{"formula": "RbLiSiH6", "sg": "P312", "xc": "DFT-r2SCAN", "mean Bader charge (Rb) [e]": 0.84, "mean Bader charge (Li) [e]": 0.88, "mean Bader charge (Si) [e]": 2.83, "mean Bader charge (H) [e]": -0.76}
{"formula": "NbVSn", "sg": "I4mm", "xc": "DFT-r2SCAN", "magnetisation [T]": 0.055, "spin polarisation at Fermi level [%]": -16}
{"formula": "C18H24O2", "sg": "P-1", "xc": "r2SCAN+rVV10", "elastic constant (C24) [GPa]": 0.2, "elastic constant (C25) [GPa]": -0.8, "elastic constant (C26) [GPa]": 2.6, "elastic constant (C34) [GPa]": -0.4, "elastic constant (C35) [GPa]": 4.6, "elastic constant (C36) [GPa]": 0.7}
{"formula": "Ti5Ga2As", "sg": "Amm2", "xc": "DFT-r2SCAN", "permittivity at 633 nm (ε1)": -0.79, "permittivity at 633 nm (ε2)": 21}